DFT results

When CdHgSSe in P3m1 is calculated with PET-OMAD-S+D3(BJ) (machine-learned potential), the compression modulus is 60 GPa.